First-principles data

| compound | space group | case | experimental value | method | remark | static dielectric constant |
|---|---|---|---|---|---|---|
| CdZn3S2Se2 | P3m1 | at 2 GPa | - | PBE | doubtful | 10.1 |
| 2H-AlN | - | -2.4% biaxial strain in the (10-10) plane | unstrained AlN (P63mc): static permittivity 8.8 (298 K) | PBEsol | - | 8.5 |
| AlGaN$_{2}$ | No. 156 | +0.75% biaxial strain in the (0001) plane | - | PBE | - | 9.8 |
| MoWS$_{4}$ | No. 187 | -3% biaxial strain in the (0001) plane | - | PBE+D3(BJ) | - | 12.2 |